Task: estimate the optB88-vdW//rev-vdW-DF2 result for the reaction cyclo[CCH2CH2CH(O)CHCH2CH2CH]* + O* → cyclo[CCH(O)CH2CH2CCHCH2CH2]* + OH* on Rh(111) (remark: the same calculation in rev-vdW-DF2 missed its lab check).
Answer: activation barrier with respect to the separately adsorbed reactants 1.18 eV

Q: What does optB88-vdW//rev-vdW-DF2 give for the reaction Ru(hfac)* + O* → Ru* + CF3C(O)2CHC(CF3)O* on Ru(0001) (hfac: hexafluoroacetylacetonate) (remark: the same calculation in rev-vdW-DF2 missed its lab check; the saddle is only one stage's, and another may be higher; a lower path, on which other bonds change too, may exist; the barrier may be far too high, as the path may not begin at the reactant's lowest pose; DFT didn't follow the whole path)?
A: The activation barrier with respect to the separately adsorbed reactants is 2.21 eV.

Q: What does r2SCAN+rVV10//rev-vdW-DF2 give for CHC(O)O* + O* -> CC(O)O* + OH* on Mo (110) (remark: the same calculation in rev-vdW-DF2 missed its lab check)?
A: The activation barrier with respect to the separately adsorbed reactants is 1.41 eV.

Q: What does optB88-vdW//rev-vdW-DF2 give for the reaction MoBr4* + SiCl3* → MoBr3* + SiBrCl3* on Mo/Si-terminated tetragonal MoSi2(110) (remark: the same calculation in rev-vdW-DF2 missed its lab check; close to its periodic image, so may depend on the cell's size; a much lower path may exist)?
A: The activation barrier with respect to the separately adsorbed reactants is 1.32 eV.

Task: estimate the rev-vdW-DF2 result for the reaction Ti(N(CH3)2)2Cl2* + H* → Ti(N(CH3)2)2Cl* + HCl* on Si-terminated C54-TiSi2(111) (remark: this method missed its lab check).
Answer: activation barrier with respect to the separately adsorbed reactants 1.86 eV

Q: What does rev-vdW-DF2 give for the reaction Al(CH3CH(CH2)CH3)3* + Ni(tmeda)Cl2* → Al(CH3CH(CH2)CH3)3Cl* + Ni(tmeda)Cl* on Al/Ni-terminated NiAl(110) (tmeda: tetramethylethylenediamine) (remark: this method missed its lab check; only an estimate, as no saddle converged)?
A: The activation barrier with respect to the separately adsorbed reactants is 0.10 eV.

Task: estimate the r2SCAN+rVV10//rev-vdW-DF2 result for the surface reaction Cu(acac)2(ads) + O(ads) → Cu(CH3C(O)CHC(CH2)O)(acac)(ads) + OH(ads) on Cu(111) (acac: acetylacetonate) (remark: the same calculation in rev-vdW-DF2 missed its lab check; the barrier may be too low, as DFT didn't follow the whole path; a lower minimum lies just before the saddle).
Answer: activation barrier with respect to the separately adsorbed reactants 0.38 eV

Task: estimate the rev-vdW-DF2 result for the reaction Al(N(CH3)2)3* + TiCpCl3* → Al(N(CH3)2)3Cl* + TiCpCl2* on Al-terminated γ-TiAl(110) (remark: this method missed its lab check; close to its periodic image, so may depend on the cell's size).
Answer: activation barrier with respect to the separately adsorbed reactants 0.57 eV

Q: What does r2SCAN+rVV10//rev-vdW-DF2 give for Si3H8* + Cl* → SiH3SiH2SiH2* + HCl* on the Si-terminated TiSi(210) surface (b < c < a) (remark: the same calculation in rev-vdW-DF2 missed its lab check; an adsorbate has partly split; a lower path, on which other bonds change too, may exist)?
A: The activation barrier with respect to the separately adsorbed reactants is 1.60 eV.

Task: estimate the rev-vdW-DF2 result for W(OH)Cl4* + H* -> WCl4* + H2O* on W (110) (remark: this method missed its lab check; only an estimate, as no saddle converged).
Answer: activation barrier with respect to the separately adsorbed reactants 1.44 eV

Q: What does r2SCAN+rVV10//rev-vdW-DF2 give for the reaction Mo((CH3)3CN)2(N(CH3)2)(NH2)* + H* → Mo((CH3)3CN)2(NH2)* + HN(CH3)2* on Mo/N-terminated β-Mo2N(001) (remark: the same calculation in rev-vdW-DF2 missed its lab check; the program warned about an electronic state; the saddle is only one stage's, and another may be higher; DFT didn't follow the whole path)?
A: The activation barrier with respect to the separately adsorbed reactants is 1.76 eV.

Q: What does r2SCAN+rVV10//rev-vdW-DF2 give for the reaction CH2CH* + O* → CH2C* + OH* on Ir(111) (remark: the same calculation in rev-vdW-DF2 missed its lab check)?
A: The activation barrier with respect to the separately adsorbed reactants is 1.25 eV.